DFT results

HISS run on TaSn3S6Se2 [Pm], sheet, 2 layers finished: DOS near E_F (about ±0.2 eV) = 0.117 states/eV per atom
SevenNet-l3i5 (machine-learned potential) run on Sc6SeS5 [C2/m] finished: formation energy from the elements = -1.84 eV per atom
MS-B86bl run on PdNi4In [F-43m], point defect Al_In, 1 out of 4 (remark: doubtful: it includes the strain energy of another functional's geometry) finished: substitution energy = -0.83 eV
HSE06 run on MgZr2 [C2/m], (10-11) slab, 8.2 Å thick finished: theoretical VBM–CBM gap = 0.00 eV
HSE06 run on SrMgZn2Si2 [P-3m1], (11-20) slab, 8.4 Å thick (remark: doubtful) finished: electron affinity χ = 3.21 eV
PBE0@PBE run on Li2SiO3 [Cmc21] finished: theoretical VBM–CBM gap = 7.97 eV
MACE-MPA-0 (machine-learned potential) run on ordered Mg0.2Zn0.8S0.8Se0.2 [Imm2] finished: bulk modulus B_0 = 64 GPa
optB88-vdW run on La2Rh3Ni [R-3m], point defect Ag_Rh, 1 out of 12 finished: DOS near E_F (about ±0.4 eV) = 0.659 states/eV per atom
r2SCAN+D3(BJ) run on ordered Sn0.5Ge0.5Se2 [P-42c], neutral point defect V_Se, pure-element reservoirs, 24-atom supercell (remark: doubtful: it includes the strain energy of another functional's geometry) finished: defect formation enthalpy ΔH_f = 1.67 eV
PBEsol run on PdZrAs2 [P4/nmm], (1 0 0) slab, 3.9 Å thick finished: electron work function = 4.47 eV
WC run on HfTi2Ir2PdZnIn2 [Amm2] (remark: doubtful: it includes the strain energy of another functional's geometry) finished: mixing energy relative to Ti3Ir2PdZnIn2 and Hf3Ir2PdZnIn2 in the Amm2 structure = 11.16 meV atom⁻¹
PBEsol run on LiAlS2 (lithium aluminum disulfide) [I-42d] finished: hole effective mass (harmonic mean over directions) = 0.701 m₀
PBEsol run on ordered In0.25Al0.75P0.75Sb0.25 [R3m] finished: bulk modulus B_0 = 71 GPa
HSE06 run on WHfTe2S2 [Cm] (remark: doubtful: it includes the strain energy of another functional's geometry) finished: formation energy from the elements = -0.70 eV per atom
r²SCAN run on Sc2PdAu [P4/mmm], point defect Lu_Sc, 1 out of 16 finished: lattice parameter along the a axis = 3.352 angstrom, c = 6.684 angstrom, ⟨d⟩ from the doped site to its 14 NNs = 3.128 angstrom, atomic volume change ΔΩ/Ω_0 = 0.716 %
PBEsol run on NaPrO2 [I4_1/amd] finished: V/N = 14.8 Å³ per atom